moissanite-6H (silicon carbide), input structure in space group P63mc
functional: MEAM (force field)
remark: doubtful: it includes the strain energy of another functional's geometry
E − E(R3m): -570.6 meV/atom